{"formula": "triclinic C8H6P2O2Te4", "sg": "P-1", "case": "pressure: 1.5 GPa", "xc": "HSE03", "calculated bandgap [eV]": 0.00}
{"formula": "cubic Cr2Ru", "sg": "Fd-3m", "xc": "HSE06", "calculated bandgap [eV]": 0.00}
{"formula": "triclinic Si6CSn4Ge", "sg": "P1", "case": "pressure: 6 GPa", "xc": "HSE06", "calculated bandgap [eV]": 0.37}
{"formula": "orthorhombic SnPb2TeO4Br2", "sg": "Amm2", "case": "(100) plane strained biaxially by -1.2%", "xc": "r2SCANh", "calculated bandgap [eV]": 2.28}
{"formula": "monoclinic FeOCl", "sg": "P2/c", "xc": "PBEsol+DMFT", "calculated bandgap [eV]": 4.08, "experiment": "FeOCl (Pmmn): band gap = 1.9 eV"}
{"formula": "trigonal CsLiZrF6", "sg": "P312", "xc": "revTPSS", "calculated bandgap [eV]": 7.26}
{"formula": "trigonal Sc2CuAl3", "sg": "P3m1", "xc": "N12", "calculated bandgap [eV]": 0.00}
{"formula": "tetragonal Pd3Ag2", "sg": "P4/mmm", "case": "(001) plane strained biaxially by +2%", "xc": "HSE06", "calculated bandgap [eV]": 0.00}
{"formula": "rhombohedral Ga4AlN2As3", "sg": "R3m", "case": "pressure: 15 GPa", "xc": "PBEsol", "calculated bandgap [eV]": 0.00}
{"formula": "MgScTa", "sg": "I4mm", "xc": "HSE06", "calculated bandgap [eV]": 0.00}
{"formula": "alpha-cristobalite GeO2", "sg": "P41212", "xc": "HSE06", "calculated bandgap [eV]": 5.35, "experiment": "GeO2 (rutile, P42/mnm): band gap = 4.68 eV"}
{"formula": "Sc4PtPd2Zn", "sg": "R-3m", "xc": "mBEEF", "calculated bandgap [eV]": 0.00}